When tetragonal Pb3CdSe4 [#121] is calculated with PBEsol, the density is 6.034 g/cc, the ⟨dNN⟩ is 2.765 angstrom, the a is 6.596 angstrom, the cell parameter along the c axis is 13.28 angstrom and the mean bond length between the Pb site and its 4 nearest neighbours is 2.935 angstrom. We ran r²SCAN on orthorhombic Zn6ZrY5 [#71] and found that its density is 5.898 g/cc, its ⟨dNN⟩ is 2.963 angstrom, its a is 4.985 angstrom, its b is 6.995 angstrom, its cell parameter along the c axis is 14.99 angstrom and its mean bond length between the Zr site and its 8 nearest neighbours is 2.911 angstrom. We ran r²SCAN on tetragonal Ni3SrO4 [#123] and found that its density is 5.225 g/cc, its ⟨dNN⟩ is 1.962 angstrom, its a is 5.374 angstrom, its cell parameter along the c axis is 3.606 angstrom and its mean bond length between the Ni site and its 4 nearest neighbours is 1.883 angstrom. We ran HSE06 on rhombohedral Pb3Hg2SSe4 [#160] and found that its density is 6.654 g/cc, its ⟨dNN⟩ is 2.757 angstrom, its a is 4.309 angstrom, its cell parameter along the c axis is 63.81 angstrom and its mean bond length between the Pb site and its 4 nearest neighbours is 2.976 angstrom. We ran PBEsol on tetragonal Co4NbGe3 [#139] and found that its density is 9.264 g/cc, its ⟨dNN⟩ is 2.466 angstrom, its a is 3.931 angstrom, its cell parameter along the c axis is 12.68 angstrom and its mean bond length between the Nb site and its 14 nearest neighbours is 2.735 angstrom. When hexagonal SnCoTi [#189] is calculated with r²SCAN, the density is 7.948 g/cc, the ⟨dNN⟩ is 2.623 angstrom, the a is 7.126 angstrom, the cell parameter along the c axis is 3.214 angstrom and the mean bond length between the Ti site and its 11 nearest neighbours is 2.836 angstrom. When trigonal Pd2YCaAs2 [#164] is calculated with PBEsol, the density is 6.722 g/cc, the ⟨dNN⟩ is 2.668 angstrom, the a is 4.227 angstrom, the cell parameter along the c axis is 7.850 angstrom and the mean bond length between the Y site and its 12 nearest neighbours is 3.087 angstrom. We ran HSE06 on monoclinic ZrHfAg2Y2S8 [#12] and found that its density is 4.628 g/cc, its ⟨dNN⟩ is 2.569 angstrom, its a is 13.36 angstrom, its b is 7.900 angstrom, its cell parameter along the c axis is 7.580 angstrom and its conventional unit cell angle β is 124.4 deg. When monoclinic NiPtFe3Cu [#6] is calculated with PBEsol, the density is 11.25 g/cc, the ⟨dNN⟩ is 2.496 angstrom, the a is 4.407 angstrom, the b is 2.615 angstrom, the cell parameter along the c axis is 6.209 angstrom and the conventional unit cell angle β is 91.25 deg. When orthorhombic AlZn2NaSe4 [#39] is calculated with PBEsol, the density is 4.233 g/cc, the ⟨dNN⟩ is 2.446 angstrom, the a is 8.172 angstrom, the b is 7.973 angstrom and the cell parameter along the c axis is 11.96 angstrom. We ran r2SCAN+D3(BJ) on monoclinic Ta2WS2Se4 [#8] and found that its density is 8.252 g/cc, its ⟨dNN⟩ is 2.500 angstrom, its a is 16.09 angstrom, its b is 3.360 angstrom, its cell parameter along the c axis is 7.417 angstrom and its conventional unit cell angle β is 111.7 deg. When trigonal Al2TiCa3O9 [#164] is calculated with r²SCAN, the density is 3.804 g/cc, the ⟨dNN⟩ is 2.021 angstrom, the a is 5.317 angstrom, the cell parameter along the c axis is 6.526 angstrom and the mean bond length between the Ca site and its 12 nearest neighbours is 2.661 angstrom.